Formula	Case	Functional	Remark	Result
an interstitial N2 molecule in amorphous In-Ga oxide (In:Ga = 1:1)	mean over sites beside voids	HSE06	a learned potential made the glass; not checked against measurements; a lower hop is often missed; one hop doesn't show how mobile it is	lowest E_m (single N2 hop, q = 0) 2.07 eV
alpha-alumina	C_Al–C_Al center, charge -2, Ci symmetry, atom: the other of the defect's two C, with 1 C and 2 O as neighbours	r2SCAN	-	largest eigenvalue of the on-site force-constant matrix (all other atoms held fixed) 99.7 eV/Å²; intermediate principal value of the onsite force-constant tensor Φ_ii (all other atoms clamped) 56.8 eV/Å²; on-site IFC (softest axis, other atoms fixed) 12.0 eV/Å²